Computed values

Within r²SCAN+rVV10, a 6-atom Au cluster on TiN(111) terminated by a complete F layer at the positions of the next N layer (without surface reaction) (remark: this method missed its lab check; a larger cell may hold a lower, longer shape; an idealized termination) is found to have a heaped or upright minus flat-lying energy difference of 0.30 eV. Within r²SCAN on HSE06 geometries, Ca on Hf's site next to Ta on Hf's site in monoclinic HfO2 (space group P21/c) (charge 0, spin 1/2, about C1 symmetry, nucleus: Hf with 7 O at 1.97 to 2.38 Å, 2.11 Å from the atom with the most spin) (remark: this charge is never the stable one; the isotropic part lacks core polarization) is found to have an isotropic component of the ¹⁷⁷Hf hyperfine tensor of -20.4 MHz and a dipolar ¹⁷⁷Hf hyperfine coupling constant T (A∥ = a_iso + 2T) of 1.76 MHz.